5-layer stack of BN in Ab Ca Bc Ab Ba stacking, stacking order: bottom → top, anions: uppercase | HSE06 on r2SCAN+rVV10 geometries (remark: not checked against measurements) | E_CBM at M w.r.t. the vacuum above the top surface -1.214 eV | layer-resolved CBM weight (layer 1, numbered bottom to top) 29 % | layer-resolved CBM weight (layer 2, numbered bottom to top) 39 % | layer-resolved CBM weight (layer 3, numbered bottom to top) 23 % | layer-resolved CBM weight (layer 4, numbered bottom to top) 8 % | layer-resolved CBM weight (layer 5, numbered bottom to top) 1 %
substitutional nitrogen impurity (N_O) in amorphous In-Ga-Zn-O of composition In:Ga:Zn = 4:1:1, at the oxygen site bound to gallium at 1.85 and 1.87 Å and to indium at 2.13 Å before defect formation | r²SCAN (remark: a learned potential made the glass; not checked against measurements, and a related check on crystals missed; one site in one model) | O-vacancy filling reaction energy vs. ½N2 (q_empty = 0, q_filled = -1, EF at CBM, favorable below zero) 0.49 eV | O-vacancy filling reaction energy vs. ½N2 (q_empty = +2, q_filled = -1, EF at CBM, favorable below zero) 1.57 eV
IrSi (iridium monosilicide) (space group No. 62), vacancy-mediated Ir self-diffusion jump, jump vector (-0.5, 0, 0.09) in fractional coordinates, jump length 2.83 Å | LAK + a wind-force scattering model (remark: the same calculation in r2SCAN missed its lab check; the crystal distorts easily, so it may depend on the cell; may depend on the cell's size; another atom leaves its site on the way; its sign is often wrong in transition metals) | wind effective charge–resistivity product K for current along the hop direction (negative if the atom is pushed with the electrons) -319 μΩ·cm
alpha-gallium oxide (space group No. 167), Na replacing Ga, defect charge -2, concentration 1e20 cm⁻³, carrier-phonon scattering not included | HSE06 (partly with r2SCAN force constants) + T-matrix and Boltzmann transport (remark: the same calculation in r2SCAN missed its lab check on dopants that give free carriers; the defect's scattering is probably a little low) | mean defect-induced phonon scattering rate at 1.5 THz 0.81 ns⁻¹ | mean defect-induced phonon scattering rate at 2 THz 2.3 ns⁻¹ | mean defect-induced phonon scattering rate at 3 THz 15 ns⁻¹ | mean defect-induced phonon scattering rate at 4 THz 51 ns⁻¹ | mean defect-induced phonon scattering rate at 6 THz 77 ns⁻¹ | mean defect-induced phonon scattering rate at 8 THz 120 ns⁻¹
bare Ru(0001), inhibitor layer of hexamethyldisilazane (bound by SiMe3(NHSiMe3) → Si2C6H18N* + ½ H2), 1.57 nm² cell | r2SCAN+rVV10 (remark: this method missed its lab check on layers' densities and losses) | saturation coverage θ_sat (filled until no sites remain or further molecules gain over 0.9 eV less than the first) 1.9 molecules per nm²
Cu atom inserted into amorphous As2Se3, charge state q = 0, lowest-energy site per supercell, averaged over supercells | PBEsol on r2SCAN geometries (remark: not checked against measurements; a learned potential made the glass; the guest binds to a flaw of the glass in some cells) | E_sol (ref. bulk Cu) 0.09 eV | solution energy relative to a free copper atom -3.98 eV
As in place of one N atom 4.8 Å below the N-terminated ε-TaN(10-11) surface | rev-vdW-DF2 | As height above the topmost atoms of the clean surface -4.76 Å | displacement Δr of As from its nominal lattice site 0.14 Å | shortest As–Ta distance 2.30 Å | Bader charge on As -0.98 e | maximum host-atom displacement 0.36 Å
gaseous Hf(NH2)3(NMe2) | PBE0-D3(BJ) (remark: a structure keeps a stray imaginary mode) | minimum Hf-N distance from the central atom to a ligand 2.018 Å | longest Hf-N bond length, centre to ligand 2.034 Å | q(Hf) of the central atom, IAO 1.45 e | QTAIM atomic charge q(Hf) at the central atom 2.50 e
substitutional P on the Si site at the Si-terminated CoSi2(111)/N-terminated WC-type TaN(0001) coincidence interface, 1 solute per 0.86 nm², 7:12 surface unit cell match, twist angle 10.9°, TaN strain -2.2% and -2.2% | RPBE (remark: the same calculation in r2SCAN missed its lab check; an idealized interface, with no sites tried inside the TaN; a lower structure may exist; the clean interface may be only metastable; the conductor would break within itself first; the fracture surfaces are metastable) | Rice-Wang strengthening energy per solute atom (positive = strengthening, negative = embrittling), solute remaining on the CoSi2 surface -0.61 eV
bare Pt(111) surface, etch step SF6(g) → 3 F (each on 1 Pt) + SF3 (near the surface, with no covalent bond to it), where the SF3 is held as a cation (SF6 breaking its S-F bond), 1.07 nm² supercell | rev-vdW-DF2//r2SCAN+rVV10 (remark: not checked against measurements; a structure isn't fully relaxed; its electronic state is in doubt) | forward activation barrier starting from the adsorbed reactant 0.88 eV | apparent activation barrier relative to the separated reactants 0.69 eV | Ea,rev 1.12 eV | overall activation energy, taken as the largest climb from any state to a later one 0.88 eV
gas-phase dissociative ionization e⁻ + Y(EtCp) → Y + EtCp⁺ + 2 e⁻ | B2GP-PLYP-D3(BJ)//ωB97X-D3(BJ) (remark: not checked against measurements; a ground state's spin is unsure; an atom's spin-orbit lowering may be too small) | thermochemical onset at 0 K 11.99 eV
β-Si3N4 (space group P63/m), S on N's site, on the N site with 3 Si neighbours at a mean 1.73 Å, net spin 1 μB at charge 0 and 0 μB at charge -1 | r²SCAN (remark: one charge is never the lowest (negative U); such values missed their lab check) | Franck–Condon relaxation energy in charge state 0 after a vertical transition from charge state -1 1.22 eV | dimensionless Huang–Rhys coupling constant S for the defect relaxing in charge state 0 from its charge -1 geometry 26 | accepting-mode phonon energy ħΩ for charge state 0, along the 0/-1 configuration coordinate 41 meV | Franck–Condon relaxation energy in charge state -1 after a vertical transition from charge state 0 1.32 eV | dimensionless Huang–Rhys coupling constant S for the defect relaxing in charge state -1 from its charge 0 geometry 26 | accepting-mode phonon energy ħΩ for charge state -1, along the 0/-1 configuration coordinate 46 meV
TiN(111), with a full layer of NH in the places of the next N, surface N atom (bonded to 3 Ti, and to Hf of the adsorbate; level with the adsorbate-free surface's top heavy atom) beside the adsorbed product of the step N-H* + HfCl4 → N-HfCl3* + HCl, coverage 1.08 per nm² | r2SCAN+rVV10 (remark: an idealized termination; the product may have lower forms) | d_min(N–Ti) 1.98 Å | longest N–Ti bond 2.03 Å | substrate–adsorbate bond distance d(N–Hf) 2.11 Å
bixbyite indium oxide, N–W complex (N_O–W_In), charge +2, on the In site with 6 O at 2.13 to 2.23 Å, atom: W with 1 N at 1.80 Å and 5 O at 1.91 to 2.30 Å, part of the defect | PBEsol ΔSCF on r2SCAN geometries (remark: such values missed their lab check, which had only other elements) | W 4f XPS chemical shift vs. W on the In site (q = +3) -1.09 eV
NbNiGe (space group Pnma), r2SCAN structure, axes b < a < c | LAK + Boltzmann transport with a constant mean free path (remark: not checked against measurements) | transverse orbital magnetoresistance ratio averaged over three axes for field times mean free path of 100 T nm 2.1 % | transverse orbital magnetoresistance ratio averaged over three axes for field times mean free path of 1000 T nm 43 % | longitudinal orbital magnetoresistance Δρ/ρ at Bℓ = 100 T nm, averaged over three axes 1.3 % | longitudinal orbital magnetoresistance Δρ/ρ at Bℓ = 1000 T nm, averaged over three axes 22 %
perovskite SrTiO3 with 2 Ga for Ti and 1 O vacancy in 8 formula units, lowest arrangement found, stress-free, space group Pmm2 | r2SCAN+rVV10 (remark: not checked against measurements; its symmetry isn't settled) | O weight at the valence band maximum (VBM) 0.99 | fractional contribution of titanium to the conduction band edge 0.95
cubic boron arsenide (space group No. 216), interstitial Mg, defect charge +2, concentration 1e20 cm⁻³, carrier-phonon scattering not included | PBEsol (partly with r2SCAN force constants) + T-matrix and Boltzmann transport (remark: the same calculation in r2SCAN missed its lab check on dopants that give free carriers; from a small supercell, whose images affect the defect strongly) | mean defect-induced phonon scattering rate at 1.5 THz 0.15 ns⁻¹ | mean defect-induced phonon scattering rate at 2 THz 0.53 ns⁻¹ | mean defect-induced phonon scattering rate at 3 THz 3.9 ns⁻¹ | mean defect-induced phonon scattering rate at 4 THz 27 ns⁻¹ | mean defect-induced phonon scattering rate at 6 THz 110 ns⁻¹ | mean defect-induced phonon scattering rate at 8 THz 72 ns⁻¹
excess fluorine atom in a-TiN, not ZPE-corrected, mean across cells | RPBE on rescaled r2SCAN geometries (remark: not checked against measurements; a cell of the glass isn't fully settled; for H in metallic glasses such barriers are mostly above the measured ones; a learned potential made the glass) | activation energy for permeation per atom relative to F2 gas -1.02 eV
isolated Rh adatom on O-covered Mo(110) (0.5 ML O in threefold hollows, 2×1 structure) | r2SCAN+rVV10 (remark: this method missed its lab check on metal adatoms; the adatom is metastable, as it's lower once it enters or rearranges the surface) | E_ads (vs. isolated atom, negative = bound) -4.766 eV
one Xe atom on free-standing graphene with a ten-atom hole (two fused rings) whose 8 rim atoms each carry one H, at the TS for diffusion through the layer | r2SCAN+rVV10 | maximum displacement of the membrane atoms 1.39 Å | deformation energy E_def of the sheet 0.45 eV | total magnetic moment 0.00 μ_B
borophosphosilicate glass (BPSG) with 3 B and 2 P atoms per 14 Si atoms (Si28B6P4O75 cell), one Xe atom | transition-state theory on PBE0-D3(BJ) on r2SCAN+rVV10 geometries (remark: not checked against measurements; the glass is a bond-switching model; uncertain by an order of magnitude or more; a real film may be far more permeable; in some cells a lower path may be missing, or counted from a lower form of the glass) | decadic logarithm of the gas permeability coefficient in mol/(m s Pa), low-concentration limit, 25 °C, median of 5 model cells -56.5 | decadic logarithm of the gas permeability coefficient in mol/(m s Pa), low-concentration limit, 200 °C, median of 5 model cells -41.0 | decadic logarithm of the gas permeability coefficient in mol/(m s Pa), low-concentration limit, 400 °C, median of 5 model cells -33.1 | decadic logarithm of the gas permeability coefficient in mol/(m s Pa), low-concentration limit, 900 °C, median of 5 model cells -25.1
amorphous HfO2 with 6.7 OH per nm², reaction O-H* + HfCl4 → O-HfCl3* + HCl at a full inhibitor layer of butanethiol (bound by BuSH + OH* → C4H9S* + H2O; 3.3 per nm²), less one molecule per cell,, 1.19 nm² cell, gas at 10 Pa | transition-state theory on rev-vdW-DF2//r2SCAN+rVV10 (remark: not checked against measurements; an unconfirmed saddle; one patch of a glass that a learned potential made; with estimated vibrations) | Arrhenius activation energy for reaction from the adsorbed state (250 °C) 0.79 eV | log10 k_fwd (k_fwd in s⁻¹, adsorbed reactant) at 250 °C 5.5 | lg(k_rev/s⁻¹), T = 250 °C 10.1 | log10 of the probability of reaction per gas-surface collision at 250 °C 0.0
an extra Co atom in amorphous SiO2, mean over cells' lowest sites | PBEsol on r2SCAN geometries (remark: not checked against measurements; a learned potential made the glass; this method may prefer other sites) | (+/0) donor level above the valence band 3.22 eV | (0/−) acceptor level above the valence band 4.42 eV
α-quartz silica, Ag replacing Si, charge -2, spin 1/2, about C2 symmetry, nucleus: Si with 4 O at 1.55 to 1.66 Å, 3.34 Å from the atom with the most spin, mean of 2 alike | PBEsol on HSE06 geometries (remark: the isotropic part lacks core polarization) | Si-29 contact hyperfine constant -4.80 MHz | anisotropic HF interaction constant b for ²⁹Si (defined by A∥ = a + 2b) -1.27 MHz
I-atom loss on electron ionization of gaseous AlHI (products: AlH⁺ + I + 2 e⁻) | CCSD(T)//ωB97X-D3(BJ) (remark: not checked against measurements) | thermochemical onset at 0 K 10.40 eV
zinc-blende GaAs (space group F-43m), Mo on Ga's site | HSE06 (remark: spin-orbit coupling matters here, and is left out; less sure for a partly filled d or f shell) | (+/0) donor level above the valence band 0.86 eV | (+/0) donor level below the conduction band 0.49 eV | (0/−) acceptor level above the valence band 1.14 eV | (0/−) acceptor level below the conduction band 0.22 eV; vs measured: GaAs (F-43m): defect level below the conduction band 0.806 eV (for Mo, acceptor, substitutional, Ga site uncertain, luminescence)
gaseous SnCl4(NMe3), name: tetrachloro(trimethylamine)tin | ωB97M-V//ωB97X-D3(BJ) (remark: not checked against measurements) | vertical IP 10.61 eV | IE_ad (cation made up of loosely associated fragments) 8.20 eV | VEA 0.83 eV | AEA 2.10 eV | vertical electron detachment energy of the anion 3.11 eV
Ge1 Si3 (space group No. 115), interstitial B, alloy with an ordered atomic arrangement | DD-RSH-CAM (remark: the guest may have taken a host atom's site; this charge state isn't settled) | r_min(B–Si), charge state q = +1 2.05 Å
reaction AlCpCl* → AlCl* + (Cp)* on Al/Ir-terminated IrAl(110) | r2SCAN+rVV10//rev-vdW-DF2 (remark: this method puts whole depositions too far uphill) | reaction energy at infinite separation of the adsorbed species 0.35 eV
interstitial O in amorphous In-Ga-Zn oxide (In:Ga:Zn = 2:1:2), charge -1, with O bonded to Ga at 1.95 Å, In at 2.12 Å, In at 2.32 Å, In at 2.36 Å | r²SCAN (remark: a learned potential made the glass) | Bader charge of that O -1.28 e
aqueous equilibrium [Ca(H2O)9]²⁺ + C2H4O7P2⁴⁻ ⇌ [Ca(C2H4O7P2)(H2O)4]²⁻ + 5 H2O, ligand, in any protonation state: 1-hydroxyethane-1,1-diphosphonate | LC-ωPBE-D3(BJ)/SMD//B3LYP-D4 with no outer waters (remark: the same calculation in ωB97M-V/SMD missed its lab check; the method's mean absolute error on like measurements is 8.8 log units) | log K for binding at 25 °C 28.2
Ruddlesden-Popper phase Sr2TiO4, (001) film clamped to the lattice of SrRuO3, space group I4/mmm, the ideal Ruddlesden-Popper cell's axes a ≤ b, single domain at 0 K and fixed strain | PBEsol (remark: the same calculation in r2SCAN+rVV10 missed its lab check) | mean static relative permittivity 102 | out-of-plane static dielectric constant 19.1 | total (electronic + ionic) dielectric constant along a 143 | static relative permittivity along the b axis 143 | static dielectric constant along c 19.1